Calculated properties

compound; space group; system; functional; remark; result; experimental value
CdMg4Se5 (100) surface; No. 36; -; DFT (r2SCAN); -; γ_surf 0.4 J/m2; -
Na2TeO3 (sodium tellurate(IV)); No. 14; temperature: 300, mass of: Na, mass: 87.6; Boltzmann equation in r2SCAN, with Na's mass set to 87.6; -; "average lattice thermal conductivity at room temperature (BTE, r2SCAN) with the atomic mass of one element changed 1.37 W/(m·K); largest principal value of the r2SCAN BTE lattice thermal conductivity tensor at room temperature with the mass of one element artificially altered 1.43 W/(m·K); lattice thermal conductivity along the least conductive direction at room temperature (BTE, r2SCAN, one element's atomic mass modified) 1.27 W/(m·K); κ_lat anisotropy ratio (max/min) at room temperature from the r2SCAN phonon BTE with mass substitution on a single element 1.12; direction-averaged κL at room temperature without isotope scattering (r2SCAN phonon BTE, modified atomic mass for one element) 1.37 W/(m·K); mean relative phonon linewidth at room temperature (BTE, r2SCAN, one element's mass changed) 5.23 %"; -
Mg2Nd3Sb3; No. 193; -; r2SCAN+rVV10; -; volume per atom 28 Å³/atom; -
Mn(IO3)2; P21; -; r2SCAN+U; -; "phonon mean free path at 50% cumulative lattice thermal conductivity at room temperature (BTE, r2SCAN+U) 20.3 nm; four-phonon contribution to the total scattering rate of heat-carrying phonons at room temperature (BTE, r2SCAN+U) 7.8 %"; -
TaCaN2; No. 166; -; Eliashberg theory (on r2SCAN's linear response, with PBEsol's spin-orbit correction); -; "intrinsic coherence length ξ0 (r²SCAN, SOC-corrected where applicable) 21 nm; electron–phonon coupling constant times mean square phonon energy (r2SCAN, including any spin–orbit correction) 1308 meV²; electron-phonon-coupling-weighted log-average phonon energy 17.8 meV"; -
Sn2O3 (ditin trioxide); No. 148; -; hybrid DFT (HSE06); -; "calculated Eg (direct) 3.54 eV; calculated band gap including spin-orbit coupling 3.52 eV; mass per unit volume 5.03 g/cc; energy relative to competing phases 47 meV atom⁻¹"; -
Zr9C2N4; No. 165; -; DFT (r2SCAN); -; "mass per unit volume 6.75 g/cc; energy relative to competing phases 103 meV atom⁻¹; E_coh 7.00 eV per atom; density of states at the Fermi level 0.72 per eV per atom"; -
Zn2TeSe; No. 115; -; r2SCAN+rVV10; -; "mass per unit volume 5.56 g/cc; energy relative to competing phases 25 meV atom⁻¹; E_coh 2.80 eV per atom"; -
Au2TeSe2; No. 12; -; r2SCAN+rVV10, from the optical spectrum; -; plasma frequency ωp of the free electrons 5.41 eV; -
SF6 (sulfur(VI) fluoride); No. 12; -; r2SCAN+rVV10; -; net magnetic moment μ 0.0 μ_B/atom; -
Li4Ge3SiO10; No. 1; -; DFT (r2SCAN); -; "mass per unit volume 3.23 g/cc; energy relative to competing phases 17 meV atom⁻¹; E_coh 5.05 eV per atom"; Li2(Si0.25Ge0.75)2O5 (alloy, orthorhombic, Aem2): density = 3.3 g/cm³ (single crystal, directly measured density)
Nb3N2; No. 71; temperature: 300; Boltzmann equation in r2SCAN; "without scattering by electrons; metallic, and in good metals electrons carry most of the heat; the lattice part leaves out scattering by electrons, so may be too high"; "average lattice thermal conductivity at room temperature (r2SCAN) 26.54 W/(m·K); lattice contribution to the thermal conductivity along the least conducting axis at room temperature, calculated by solving the BTE with the r²SCAN functional 19.60 W/(m·K); ratio of largest to smallest principal lattice thermal conductivity at room temperature from the phonon Boltzmann equation at the r²SCAN level 1.68"; -
RbK2Au3P2; R-3m; -; r2SCAN+rVV10; -; "shear modulus 12 GPa; elastic modulus (E) 33 GPa"; -
Mn5Si3-type pentatitanium trisilicide; -; -; r2SCAN with the coupling to phonons; -; electronic heat capacity coefficient calculated with r2SCAN, after any correction for spin-orbit interaction 10.85 mJ/(mol K²); -
Zn2Ta3N (211) surface; No. 213; -; DFT (r2SCAN); -; γ_surf 2.7 J/m2; -
CoBe; Pm-3m; (310) surface; DFT (r2SCAN); -; γ_surf 2.4 J/m2; -
SnZn2Se4; No. 121; -; DFT (r2SCAN); -; "maximum thickness-mode coupling k_t² for longitudinal bulk acoustic waves 0.172 %; maximum longitudinal piezoelectric strain coefficient 1.8 pC/N; maximum longitudinal piezoelectric stress coefficient 0.11 C m⁻²; maximum effective transverse piezoelectric coefficient e31,f 0.12 C m⁻²; piezoelectric voltage coefficient g33 along the direction of its maximum 20.2 mV m/N; (e31,f²/ε)_max 0.2 GPa"; -
InBa2O; No. 63; -; r2SCAN+rVV10; -; volume per atom 29 Å³/atom; -
Ta3Zr5Ba3LiO21 (001) surface; No. 36; -; DFT (r2SCAN); -; γ_surf 1.1 J/m2; -
ZnGe(SO4)3; R3c; (01-12) surface; DFT (r2SCAN); may be polar; γ_surf 0.5 J/m2; -
ThK5F9 (130) surface; No. 36; -; r2SCAN+rVV10; -; γ_surf 0.5 J/m2; -
HgBeSi2Sb4 (110) surface; No. 82; -; DFT (r2SCAN); may be polar; γ_surf 0.6 J/m2; -
SrAl4O7 (strontium dialuminate); No. 15; temperature: 300, mass of: Sr, mass: 20.0; Boltzmann equation in r2SCAN, with Sr's mass set to 20; -; "four-phonon scattering fraction for heat-carrying modes at room temperature from the Boltzmann transport equation with r2SCAN and an altered atomic mass for one element 6.4 %; Λ50 at room temperature (phonon BTE, r2SCAN, mass of one element changed) 45.0 nm; lattice thermal conductivity along the a axis at room temperature from the Boltzmann transport equation in r2SCAN with the atomic mass of one element changed 10.04 W/(m·K); κL along b at room temperature (r2SCAN, phonon BTE, modified mass for one element) 9.72 W/(m·K); c-axis lattice thermal conductivity at room temperature from the Boltzmann transport equation in r2SCAN with the atomic mass of one element altered 15.12 W/(m·K)"; -
InYTe2; No. 166; -; hybrid DFT (HSE06); -; calculated energy gap 0.4 eV; -
MnWO4; P2/c; -; hybrid DFT (HSE06); -; calculated energy gap 3.2 eV; -
Cu5FeSc6; No. 71; -; Meep, on r2SCAN; -; "dense-line contrast of the mask 93.7 %; reticle-induced offset in best focus between two pitches 8.6 nm"; -
Ba3As4; No. 43; -; r2SCAN+rVV10; -; "mass per unit volume 5.16 g/cc; energy relative to competing phases -26 meV atom⁻¹; E_coh 3.92 eV per atom"; -
CdZn3S4; P-43m; bands: hse06, direction: fastest, kelvin: 300, field: 100, length: 50, screening: 0.078, alpha: 0.55, deformation: 1.5; ensemble Monte Carlo (on r2SCAN's valleys corrected by HSE06, with an input set by hand); with an input chosen by hand; "average electron velocity over the first 50 nm at 100 kV/cm 2.04 10⁷ cm/s; MC-simulated electron mobility μn along the applied field 440 cm²/(V s)"; -
Mn2PrSi2; No. 139; -; DFT (r2SCAN); -; "mass per unit volume 5.65 g/cc; energy relative to competing phases -82 meV atom⁻¹; density of states at the Fermi level 0.61 per eV per atom"; density = 5.94 g/cm³ (ThCr2Si2 type, powder, 293 K, from lattice constants, neutron diffraction)
beta-AuTi3 (210) surface; No. 223; -; r2SCAN+rVV10; -; γ_surf 2.4 J/m2; -
CaMg8Cu4; I4/mmm; -; DFT (r2SCAN); -; "Drude relaxation time at room temperature (r2SCAN, with any spin-orbit correction) 16.3 fs; ρph(77 K) from Ziman's formula (r2SCAN, with any SOC correction) 1.69 μΩ-cm; r2SCAN plasma energy including any spin-orbit correction 5.32 eV; r2SCAN phonon-limited temperature coefficient of resistivity α at room temperature with any correction for spin-orbit coupling 0.364 % per K; resistivity anisotropy ρ_max/ρ_min (r2SCAN, with any spin-orbit correction) 1.03; ρph(300 K) along the best-conducting direction (r2SCAN, SOC-corrected where applicable) 10.47 μΩ-cm"; -
C2Cl4F2; No. 12; -; hybrid DFT (HSE06); -; calculated energy gap 6.5 eV; -